Crystal & Space group & System & Functional & ΔE$_{f}$ [eV] \\
\hline
AlGa$_{5}$As$_{6}$ & P3m1 & neutral antisite Al on the As sublattice (site 2 of 6), 36-atom cell, from the pure elements & PET-OMat-S (machine-learned potential) & 2.22 \\